Simulation summary

r2SCAN run on Ag4Sn2Se3STe2 (P1) finished: mean electron effective mass = 0.06 electron masses